DFT results

According to PBEsol, Ga3InO6 (space group #146) has a ΔE_f of -1.86 eV per atom. According to r2SCAN, an ultrathin sheet of TaSe2 (remark: doubtful) has a DOS near E_F (about ±0.4 eV) of 0.627 states/eV per atom. According to SevenNet-l3i5 (machine-learned potential), the (110) face of elpasolite (AlNaK2F6) (8.6 Å thick film) has a surface energy γ of 0.50 J/m2. According to vdW-DF-C09, Hf4ZrSe10 (space group C2/m) (remark: doubtful: it includes the strain energy of another functional's geometry) has a ΔE_f of -1.40 eV per atom. At the HSE06 level, the (11-20) surface of Ge3Si (space group P3m1) (11.8 Å film, hydrogen-capped) shows a calculated minimum direct band gap of 1.797 eV. According to PBE, a tin substitutional on tungsten (SnW) in WNbCN (space group #156) (1 in every 9 substituted) has a substitution energy of 5.00 eV. According to r2SCAN, the (101) surface of KNi2Se2 (space group I4/mmm) (3.7 Å film) has an average nearest-neighbor distance of 2.464 angstrom, a separation of the film's two opposite outermost atomic planes of 2.682 angstrom and a shortest interatomic distance d_min of 2.238 angstrom. According to LDA, the (100) face of Al2In3As5 (space group #44) (8.4 Å thick film) (remark: doubtful: it includes the strain energy of another functional's geometry) has a surface energy γ of 0.72 J/m2.